compound	functional	remark	result
SrTi₀.₅Sn₀.₅O₃/SrHf₀.₇₅Zr₀.₂₅O₃ heterojunction, pseudomorphic on PbZr₀.₇₅Ti₀.₂₅O₃(001)	a dielectric-dependent hybrid with spin–orbit coupling	this method failed a lab check: barrier for electrons	CBM of SrHf0.75Zr0.25O3 relative to SrTi0.5Sn0.5O3 1.072 eV
Al0.6875Ga0.3125As0.5625P0.4375/GaAs0.8125P0.1875 on AlAs0.625P0.375(001)	HSE06 with spin–orbit coupling	-	CBM of GaAs₀.₈₁₂₅P₀.₁₈₇₅ relative to Al₀.₆₈₇₅Ga₀.₃₁₂₅As₀.₅₆₂₅P₀.₄₃₇₅ 0.107 eV; VBM of Al₀.₆₈₇₅Ga₀.₃₁₂₅As₀.₅₆₂₅P₀.₄₃₇₅ relative to GaAs₀.₈₁₂₅P₀.₁₈₇₅ -0.530 eV; computed E_g(Al₀.₆₈₇₅Ga₀.₃₁₂₅As₀.₅₆₂₅P₀.₄₃₇₅) 1.997 eV; computed E_g(GaAs₀.₈₁₂₅P₀.₁₈₇₅) 1.574 eV
ZnSe0.9375Te0.0625/Ge on Ge(110)	HSE06 with spin–orbit coupling	this method failed a lab check: barrier for electrons	CBM of Ge relative to ZnSe₀.₉₃₇₅Te₀.₀₆₂₅ -0.075 eV
AlN/In₀.₁₈₇₅Al₀.₅Ga₀.₃₁₂₅N heterojunction, pseudomorphic on GaN(0001)	HSE06 with spin–orbit coupling	-	CBM of In₀.₁₈₇₅Al₀.₅Ga₀.₃₁₂₅N relative to AlN -1.328 eV; computed E_g(AlN) 5.080 eV; computed E_g(In₀.₁₈₇₅Al₀.₅Ga₀.₃₁₂₅N) 3.369 eV